{"compound": "Na4HfTe4", "space_group": "I-42m", "method": "r2SCAN+rVV10", "distance between the nearest hafnium and tellurium atoms [Å]": 2.73, "distance between the nearest sodium and tellurium atoms [Å]": 3.08}
{"compound": "Ag3RhCl6", "space_group": "P21/c", "method": "r2SCAN meta-GGA", "distance between the nearest rhodium and chlorine atoms [Å]": 2.35, "distance between the nearest silver and chlorine atoms [Å]": 2.63}
{"compound": "Cu5Au6In", "space_group": "P2/m", "method": "r2SCAN meta-GGA", "distance between the nearest copper and gold atoms [Å]": 2.65, "distance between the nearest gold and indium atoms [Å]": 2.76}
{"compound": "Ca3Ag4Al4", "space_group": "I-43m", "method": "r2SCAN meta-GGA", "distance between the nearest silver and aluminum atoms [Å]": 2.47, "distance between the nearest calcium and silver atoms [Å]": 3.26}
{"compound": "TcI3Br", "space_group": "P21/m", "method": "r2SCAN+rVV10", "distance between the nearest technetium and bromine atoms [Å]": 2.48, "distance between the nearest technetium and iodine atoms [Å]": 2.67}
{"compound": "MoPd5Zn4", "space_group": "P4/mmm", "method": "r2SCAN meta-GGA", "distance between the nearest palladium and zinc atoms [Å]": 2.64, "distance between the nearest molybdenum and palladium atoms [Å]": 2.79}
{"compound": "CaMgHgPb", "space_group": "F-43m", "method": "r2SCAN meta-GGA", "distance between the nearest calcium and mercury atoms [Å]": 3.21, "distance between the nearest calcium and lead atoms [Å]": 3.21, "distance between the nearest magnesium and mercury atoms [Å]": 3.21}
{"compound": "URh6In", "space_group": "P4/mmm", "method": "r2SCAN meta-GGA", "closest Rh–Rh contact distance [Å]": 2.74, "distance between the nearest uranium and rhodium atoms [Å]": 2.77, "distance between the nearest rhodium and indium atoms [Å]": 2.79}
{"compound": "CoNi7Si8", "space_group": "P-1", "method": "r2SCAN meta-GGA", "distance between the nearest cobalt and silicon atoms [Å]": 2.24, "distance between the nearest nickel and silicon atoms [Å]": 2.25}
{"compound": "CaHfZrIr2", "space_group": "I-4m2", "method": "r2SCAN meta-GGA", "closest Ir–Ir contact distance [Å]": 2.57, "distance between the nearest hafnium and iridium atoms [Å]": 2.68, "distance between the nearest zirconium and iridium atoms [Å]": 2.68, "distance between the nearest calcium and iridium atoms [Å]": 3.42}
{"compound": "CoIr5Al4", "space_group": "P4/mmm", "method": "r2SCAN meta-GGA", "distance between the nearest iridium and aluminum atoms [Å]": 2.54, "distance between the nearest cobalt and iridium atoms [Å]": 2.60}
{"compound": "Ti4InC2Se", "space_group": "P-6m2", "method": "r2SCAN meta-GGA", "distance between the nearest titanium and carbon atoms [Å]": 2.14, "distance between the nearest titanium and selenium atoms [Å]": 2.60, "distance between the nearest titanium and indium atoms [Å]": 3.03}